DFT results

- tetragonal Al2Sm2SrO7 (I4/mmm, tetragonal): WC maximum site-projected spin moment 5.077 μ_B
- (10-10)-oriented rhombohedral AgPd2RhSc4 surface (R-3m, rhombohedral), t_film = 4.0 Å: r2SCAN mean distance to the closest neighbouring atom 2.603 Å, film thickness t from the outermost nuclear positions 2.954 Å, minimum interatomic distance 2.403 Å
- Mg2CdHgSe4 (P3m1), Li substituting for Cd, 1 in 4: TASK (remark: doubtful: the moment doesn't fit the electron count, so bands are partly filled on this k-mesh) calculated maximum bandgap in the neighbourhood of the Fermi energy 1.670 eV, calculated ε(lowest unoccupied) − ε(highest occupied) 0.000 eV
- (10-10)-oriented trigonal RhAgRb2Cl6 surface (P-3m1, trigonal), t_film = 12.0 Å: r²SCAN+D3(BJ)-ATM E_surf 0.19 J/m2
- Y6C2PS3 (C2/m), (010) surface, 5.6 Å film: r²SCAN+SOC work function 2.62 eV
- (101)-oriented tetragonal AuCo2Hf2 surface (P4/mbm, tetragonal), t_film = 10.2 Å: PBEsol density of electronic states g(E) within roughly 0.2 eV on either side of the Fermi level 0.800 states/eV per atom
- SrNiAl2 (Cmcm), Sn substituting for Al, 1 in 16: r2SCAN ΔE_sub -0.14 eV
- (110)-oriented cubic MnMoV2 surface (Fm-3m, cubic), t_film = 4.2 Å: PBEsol E_surf 3.05 J/m2